| Crystal | Symmetry | System | Method | Remark | Result |
|---|---|---|---|---|---|
| amorphous mixed oxide of indium, gallium and zinc in the atomic proportions 1:4:1 | - | O atom (bonded to 1 In and 2 Ga; 2.88 Å from the defect) at an O vacancy holding one H (charge +1; as H on metal; the missing O was bonded to 1 In and 2 Ga; nearest metals Ga at 1.9 Å, In at 2.5 Å, Ga at 2.9 Å, Ga at 2.9 Å and Ga at 3.3 Å) | HSE06 on r2SCAN geometries | such values missed their lab check; a learned potential made the glass | C_Q (e²qQ/h) of ¹⁷O 5.47 MHz |
| gaseous SnCl3(OSiH3) | - | name: trichloro(siloxo)tin | binary-encounter-Bethe (BEB) theory on Hartree-Fock orbitals with an ωB97M-V threshold | not checked against measurements | total ionisation cross section σ_ion for 12 eV electrons 0.0649 Å²; total ionisation cross section σ_ion for 15 eV electrons 1.32 Å²; total ionisation cross section σ_ion for 20 eV electrons 5.34 Å²; total ionisation cross section σ_ion for 30 eV electrons 11.1 Å²; total ionisation cross section σ_ion for 50 eV electrons 15.7 Å²; total ionisation cross section σ_ion for 70 eV electrons 16.6 Å² |
| hydrogen transfer from adsorbed CH₃C to the N-terminated ε-TaN(101̄1) surface to form adsorbed CH₂C | - | - | r2SCAN+rVV10//rev-vdW-DF2 | the same calculation in rev-vdW-DF2 missed its lab check; the barrier may be too low, as DFT didn't follow the whole path; the saddle is mainly another motion than the bond's breaking | activation energy from the adsorbed reactant 0.90 eV |
| Al₃Ni | Pnma | aluminum-on-nickel-site plus nickel monovacancy pair | RPBE | the same calculation in r2SCAN missed its lab check on diffusion in compounds | E_f,eff (300 °C, stoichiometric composition) 2.36 eV |
| O vacancy in an orthorhombic-phase Hf₀.₅Zr₀.₅O₂ stack with TiN(111) top and bottom electrodes and an additional 5.6 O atoms/nm² | - | 6.7 Å from the electrode's outer plane at interface 2, in the orthorhombic Hf0.5Zr0.5O2, at a site bonded to 2 Hf + 2 Zr, 6.3×10¹³ per cm² | DFT-r2SCAN | one site in one model | electron transfer to the electrode from the defect (QTAIM/Bader), number of electrons 0.01; shortest Hf-Zr distance across the vacancy 3.36 Å |
| clean (110) surface of molybdenum | - | reaction C5H7O2* + H2O → Hacac + OH* at a full inhibitor layer of acetylacetone (enol) (bound by Hacac → C5H7O2* + ½ H2; 3.3 per nm²), 1.54 nm² cell | r2SCAN+rVV10 | the reference surface relaxed to a lower form | H–O separation at the saddle point for the bond that forms 1.33 Å; dTS(O–H) of the bond cleaved in the reaction 1.09 Å; TS imaginary frequency (lower bound) 256 cm⁻¹ |
| wurtzite AlN | P63mc | P on Al's site, charge -1, spin 1/2, about Cs symmetry, nucleus: Al with 4 N at 1.87 to 1.90 Å, 5.81 Å from the atom with the most spin, mean of 2 alike | r2SCAN on HSE06 geometries | this charge is never the stable one; rough, as it's sensitive to the k-mesh; the isotropic part lacks core polarization | ²⁷Al Fermi contact coupling A_iso 7.33 MHz; ²⁷Al dipolar hyperfine coupling b (A∥ = a_iso + 2b) 0.25 MHz |
| the reaction Cu(hfac)(vtms)* → Cu(vtms)* + hfac* on Al-terminated θ-CuAl2(001) precovered with 21.9 Cu per nm² | - | 1.83 nm² cell, hfac: hexafluoroacetylacetonate, vtms: vinyltrimethylsilane, SiC5H12 | r2SCAN+rVV10//rev-vdW-DF2 | the same calculation in rev-vdW-DF2 missed its lab check on clean surfaces' barriers; the surface itself rearranges; the layer rearranges into a lower form than its reference; it may split as it lands; the saddle has no imaginary mode on a rigid slab; counts from the reactant's rearranged layer; the layer is metastable | activation energy from the adsorbed reactant 0.16 eV |
| dissociative attachment process e + CF₃CHO → F⁻ + CF₂CHO in the gas phase | - | parent molecule: trifluoroacetaldehyde | ωB97M-V//ωB97X-D3(BJ) | not checked against measurements | thermochemical reaction threshold ΔE(0 K) 1.47 eV |
| gaseous Ti(OH)3⁻ | - | singlet, anion of: trihydroxotitanium | PBE0-D3(BJ)//ωB97X-D3(BJ) | - | triplet energy relative to the singlet (without ZPE) 0.04 eV |
| a Si dangling bond (backed by three C) with added H near the interface of SiO2 on the polar faces of 4H-SiC | - | 0.8 Å into the 4H-SiC from interface 1, the Si face, (0001), of 4H-SiC against SiO2 | DFT-HSE06 | one site in one model | net spin moment of the cell at charge 0 0.00 Bohr magnetons |
| Nd-doped antipolar orthorhombic Pbca Hf₀.₅Zr₀.₅O₂ with 12.5% Nd on the cation sites and 3.12% charge-compensating O vacancies on the O sites | - | stress-free, one quasi-random Hf14Zr14Nd4O62 cell | r2SCAN+rVV10 | not checked against measurements | shortest edge length of the pseudo-cubic unit cell 5.087 Å; intermediate pseudocubic lattice parameter 5.150 Å; largest pseudocubic lattice parameter 5.281 Å |